Computed values

Task: estimate the DFT-HSE06 result for a N–vacancy defect pair (N_{O}–V_{O}) in rutile germanium(IV) oxide (charge 0, spin 1/2, about C2v symmetry, nucleus: Ge with 5 O at 1.83 to 1.87 Å, with the most spin) (remark: this charge is never the stable one; the sign means little, as η is near 1).
Answer: quadrupole coupling eQVzz/h of ⁷³Ge 18.4 MHz and field-gradient asymmetry η 0.98

Task: estimate the HSE06 on r²SCAN geometries result for an O atom (bonded to 1 Ga and 3 Zn; 3.59 Å from the defect) at interstitial H (charge -1; as a hydroxyl; nearest metals Ga at 2.3 Å, Ga at 2.4 Å, In at 2.8 Å, In at 2.8 Å and Zn at 2.9 Å) in amorphous phase of In-Ga-Zn-O with 1:1:2 cation stoichiometry (remark: such values missed their lab check; a learned potential made the glass; it may ionize in a larger cell; metals trap two of the electrons, and in HSE06 such forms are almost never as stable as charge +1; includes a lasting rearrangement of the glass).
Answer: quadrupole coupling C_Q of ¹⁷O 2.21 MHz